At the ωB97X-D3(BJ) level, gaseous Hf(SH)3⁻ (singlet, rearranged, anion of: tris(sulfanyl)hafnium) shows a zero-point energy of 0.672 eV, a lowest harmonic wavenumber of 84 cm-1 and a highest harmonic wavenumber of 2744 cm-1.